{"compound": "ordered Ba0.5Ca0.5Ti0.5Zr0.5O3", "space_group": "F-43m", "method": "r2SCAN", "calculated smallest direct gap [eV]": 2.888}